First-principles data

| formula | space group | theory | formation energy [eV/atom] |
|---|---|---|---|
| MgZnNF | No. 187 | r2SCAN meta-GGA | -1.4 |
| Hg2O (mercurous oxide) | No. 15 | r2SCAN meta-GGA | -0.2 |